PBE+D3(BJ) gives ZrTiSe2Te2 (Pm) a lattice constant a of 6.249 Å, a lattice constant b of 3.691 Å and a lattice constant c of 6.381 Å.
DFT (PBEsol) predicts that orthorhombic ZrPtGe2 (Pmn2_1, orthorhombic) has a lattice constant a of 4.074 Å, a lattice constant b of 6.189 Å, a lattice constant c of 5.513 Å, a density of 10.31 g/cm³, a mean distance to the nearest neighbour of 2.587 Å and a shortest distance between two atoms of 2.531 Å.